compound & symmetry & system & method & remark & result \\
\hline
GeH$_2$(GeH$_3$)-GeH$_3$ + F⁻ reaction in water (Ge-Ge cleavage, Ge cluster model) & - & no added explicit waters, c(etchant) = 1 mol dm⁻³, adduct-free direct pathway & ωB97M-V/C-PCM//B3LYP-D4 & this method missed its lab check; no saddle was found, so a constrained structure stands in for it; with so few waters the separated reactants lie too high, so the etchant seems too reactive & Gibbs energy of the transition state relative to the separated reactants (Ge-F forms and Ge-Ge breaks, 25 °C) 61.6 kJ/mol \\
C diffusion along the coincidence interface of Ru(0001) with N-terminated wurtzite AlN(000-1) & - & 4:3 coincidence cell, rotation angle 30°, AlN strained by 0.5% and 0.5% & RPBE & the same calculation in r2SCAN missed its lab check; an idealized interface & migration barrier of the interstitial C (along [2-1-10]) 1.46 eV; migration barrier of the interstitial C (along [01-10]) 1.46 eV \\
an intermediate of the gas-phase addition CrO2Cl2 + BCl3 → CrO(BCl2O)Cl3 & - & singlet, with both the old and the new bonds & ωB97M-V//ωB97X-D3(BJ) & not checked against measurements & enthalpy at 298 K relative to the separated reactants 65.6 kJ/mol \\
gaseous RuEt(CO)2 & - & name: dicarbonyl(ethyl)ruthenium & G0W0@ωB97X-D3(BJ)//ωB97X-D3(BJ) & not checked against measurements & binding energy of occupied level 7 (counted from the highest, with levels of like energy grouped) 9.2 eV; binding energy of occupied level 8 (counted from the highest, with levels of like energy grouped) 13.1 eV; binding energy of occupied level 9 (counted from the highest, with levels of like energy grouped) 13.7 eV; binding energy of occupied level 10 (counted from the highest, with levels of like energy grouped) 14.7 eV; binding energy of occupied level 11 (counted from the highest, with levels of like energy grouped) 15.3 eV; binding energy of occupied level 12 (counted from the highest, with levels of like energy grouped) 15.5 eV \\
clean Pt(111) & - & ordered monolayer of the thiol C7H8S (R-SH → RS* + ½ H2, R = benzyl) & r²SCAN+rVV10 on rev-vdW-DF2 geometries & not checked against measurements; a small difference, which magnifies errors & reaction energy per added molecule (on going from 3.75 to 4.28 per nm², negative if favourable) -1.8 eV; reaction energy per added molecule (on going from 4.28 to 5.00 per nm², negative if favourable) -1.6 eV \\
clean Mo(110) & - & ordered monolayer of the phosphonic acid C6H2F5O3P (R-PO(OH)2 → RPO3H* + ½ H2, R = pentafluorophenyl), coverage 4.09 molecules nm⁻², 2 per surface cell & optB88-vdW on rev-vdW-DF2 geometries & not checked against measurements; noisy by about 0.05 eV & work function of the uncoated surface 4.85 eV \\
amorphous oxide with a metal composition of In:Ga:Zn = 3:2:1 & - & In atom (bonded to 5 O; 3.67 Å from the defect) at interstitial H (charge +1; as a hydroxyl; nearest metals Zn at 2.4 Å, In at 2.6 Å, Zn at 2.8 Å, Ga at 3.2 Å and Ga at 3.4 Å) & HSE06 on r²SCAN geometries & such values missed their lab check, which had only other elements; a learned potential made the glass & quadrupole coupling C_Q of ¹¹⁵In 163 MHz \\
hydroxylated α-Al2O3(0001), with 15.3 bridging OH per nm² & - & C atom (in C9H24N3Zr; bonded to 3 H and C; one of 3 alike) of the adsorbed product of the step O-H* + Zr(NEtMe)4 → O-Zr(NEtMe)3* + HNEtMe, coverage 0.73 per nm² & HSE06 ΔSCF on r²SCAN+rVV10 geometries & its lab check passed, but had no case like this; the product may have lower forms & core-level C 1s binding energy (from the vacuum level of the adsorbate-free surface, calibrated to one measured line) 288.74 eV \\
monoclinic HfO$_2$ & P2$_1$/c, no. 14 & Ba–vacancy complex (Ba$_\text{Hf}$–V$_\text{O}$), at the O site with 3 Hf neighbors (average distance 2.08 Å), spin moment 0 μB in the +2 charge state and 1 μB in the +1 charge state & r²SCAN & one charge is never the lowest (negative U) & mass-weighted displacement ΔQ between the charge states (+2/+1) 5.27 amu^½ Å; largest displacement of an atom between the charge states (+2/+1) 0.80 Å \\
Co/Si-terminated CoSi$_2$(110) with one Si atom 3.8 Å below the surface replaced by Ta & - & - & BEEF-vdW on rescaled rev-vdW-DF2 geometries & the same calculation in rev-vdW-DF2 missed its lab check on pure metals & substitution energy (Ta taken from solid Ta, Si returned to solid Si) 0.54 eV \\
GaN & P6$_3$mc, no. 186 & Ga knock-on, wurtzite phase, 74 eV PKA bonded to 4 N, 192 atoms, T = 0 K, launched ~3° off [11$\bar{2}$0] and 33° off the vector to a bonded neighbor, aimed to miss the Ga atom 3.2 Å ahead by 0.2 Å, one MD run & HSE06 on r²SCAN geometries & not checked against measurements & energy stored in the relaxed damage 7.98 eV \\
Ga on In's site beside a vacancy of Se in free-standing monolayer InSe & - & - & HSE06 & a charge is only barely stable; such values missed their lab check & transition level above valence band (0/-1) 2.18 eV; transition level below conduction band (0/-1) 0.09 eV; transition level relative to the vacuum level (0/-1) -4.25 eV; transition level above valence band (-1/-2) 2.77 eV; transition level below conduction band (-1/-2) -0.51 eV; transition level relative to the vacuum level (-1/-2) -3.66 eV \\